Simulation summary

DFT (r2SCAN) gives LiBaH3 (Pm-3m) an incompressibility of 39 GPa.
DFT (r2SCAN) gives Re3TiN2 (P6_3/mmc, No. 194) an incompressibility of 375 GPa.
r2SCAN+rVV10 gives Bi2Ba5Te2 (R-3m, No. 166) an incompressibility of 24 GPa.
DFT (r2SCAN) gives ZnMo2O7 (P21/c) an incompressibility of 27 GPa.
DFT (r2SCAN) predicts that PaGaSe4 (P4/nbm, No. 125) has an incompressibility of 24 GPa.
r2SCAN+rVV10 predicts that Nb5Bi2O4 (I4/mmm, No. 139) has an incompressibility of 85 GPa.
r2SCAN+rVV10 predicts that In32GeBi30Te (Cm) has an incompressibility of 35 GPa.
r2SCAN+U predicts that Li2FeCrO4 (Imma) has an incompressibility of 141 GPa.
DFT (r2SCAN) predicts that Zr2SiPSe2 (P-4m2) has an incompressibility of 45 GPa.
r2SCAN+U gives SrLaPrCo2ThO8 (P4mm) an incompressibility of 142 GPa.
DFT (r2SCAN) gives IrRb3O5 (Cmcm, No. 63) an incompressibility of 36 GPa.
DFT (r2SCAN) predicts that Al3Hf7B20 (P6/mmm, No. 191) has an incompressibility of 230 GPa.